DFT results

At the optB88-vdW level, L21 NbRu2Al (uniaxially strained by +1.5% along [111]) (remark: without LO-TO splitting) shows an ω_max(Γ) of 289 cm⁻¹. According to r²SCAN+rVV10, Ge3InGaTe6 (R3m) (cell parameters taken from Ge3BiGaTe6) (remark: without LO-TO splitting) has an ω_max(Γ) of 196 cm⁻¹. According to PBEsol, CaInSiH (P3m1) (remark: without LO-TO splitting) has an ω_max(Γ) of 1113 cm⁻¹. According to SOGGA11, In3GaPAs3 (Amm2) (remark: without LO-TO splitting) has an ω_max(Γ) of 290 cm⁻¹. According to HSE06, SrPdP (I41md) (uniaxially strained by -1.5% along [100]) (remark: without LO-TO splitting) has an ω_max(Γ) of 301 cm⁻¹. At the MACE-MPA-0 (machine-learned potential) level, Mg4ZnCdSe6 (C2/m) (remark: without LO-TO splitting) shows an ω_max(Γ) of 313 cm⁻¹. At the PBEsol level, Fr5CuO2Po (P4/mmm) (remark: without LO-TO splitting) shows an ω_max(Γ) of 599 cm⁻¹. According to PET-MAD-S 1.6 (machine-learned potential), Mg4CdZnS6 (P2/m) (remark: without LO-TO splitting) has an ω_max(Γ) of 384 cm⁻¹. At the PBEsol level, KLiBeTe2 (P3m1) (remark: without LO-TO splitting) shows an ω_max(Γ) of 465 cm⁻¹. According to PET-OMat-S+D3(BJ) (machine-learned potential), KGaGeSeS3 (P1) (remark: without LO-TO splitting) has an ω_max(Γ) of 372 cm⁻¹. According to LDA, Zn2SnSiAs4 (I-42m) (remark: without LO-TO splitting) has an ω_max(Γ) of 409 cm⁻¹. According to MACE-MPA-0 (machine-learned potential), La2LuScO6 (P-6m2) (remark: without LO-TO splitting) has an ω_max(Γ) of 602 cm⁻¹.